{"compound": "CrNbN2", "space_group": "P-6m2", "system": "AFM, alternating (10-10) planes", "method": "DFT (PBEsol)", "density of states within about 0.4 eV of the Fermi energy [states/eV per atom]": 0.564, "maximum local spin moment [μ_B]": 0.828, "energy difference ΔE relative to the ferromagnetically initialised solution [meV per Cr atom]": -8.25}
{"compound": "1T-tantalum disulphide", "space_group": "P-3m1", "system": "+0.5% uniaxial deformation along [1-100]", "method": "PBE+D3(BJ)", "lowest q = 0 optical phonon frequency ν_opt (minus sign if imaginary) [cm⁻¹]": 226.6}